Calculated properties

Formula & Space group & Theory & Remark & Formation energy [eV per atom] & measured \\
\hline
MoRe & P3m1 & PET-OMAD-S (machine-learned potential) & - & 0.21 & - \\
LaAgOTe & P3m1 & DFT (PBEsol) & - & -1.52 & - \\
monoclinic strontium cobalt tungstate & - & PBE+U & - & -2.63 & - \\
zeta′-Au₅Sn & - & DFT-LDA & doubtful: it includes the strain energy of another functional's geometry & -0.07 & formation enthalpy -34.8 kJ/mol (ζ′, hcp) \\
Ta2F & C2/m & LAK & doubtful: it includes the strain energy of another functional's geometry & -0.95 & - \\
Zr3NbC4 & Pm-3m & DFT (PBE) & - & -0.85 & - \\
ScAu₂FeO₄ & C2/m & DFT (PBEsol) & doubtful: it includes the strain energy of another functional's geometry & -1.47 & - \\
PbGe₇ & P3m1 & r2SCAN meta-GGA & doubtful: it includes the strain energy of another functional's geometry & 0.11 & - \\
InAlO3 & R-3c & DFT (PBE) & - & -2.18 & - \\
PtCu₂ & I4/mmm & PET-OMat-S (machine-learned potential) & - & -0.12 & - \\
InB5N4P2 & Amm2 & r2SCAN+D3(BJ) & - & 0.05 & - \\
YAlO₃ (yttrium orthoaluminate) & R32 & DFT (PBE) & - & -3.08 & YAlO3 (perovskite, Pnma): formation enthalpy -1813.4 kJ/mol (298 K) \\